Computed values

At the all-electron r2SCAN ΔSCF on r2SCAN+rVV10 geometries level, a Bi atom (bonded to 3 Cl) of gaseous bismuth trichloride (BiCl3) (isolated molecule) (remark: its lab check passed, but lacked some of these elements) shows a core-level Bi 4f7/2 binding-energy shift (relative to Bi bonded to 3 C in gaseous BiMe3) of 3.29 eV.